formula & space group & method & remark & energy relative to the composition-weighted average of Mg$_6$NiO$_8$ and Be$_6$NiO$_8$ in their Fm-3m forms [meV per atom] \\
\hline
Mg$_3$Be$_3$NiO$_8$ & #12 & HSE12 & doubtful: the cell and its end members may not have kept one structure & 117.9 \\
MgBe$_5$NiO$_8$ & #71 & HSE12 & doubtful: the cell and its end members may not have kept one structure & 56.00 \\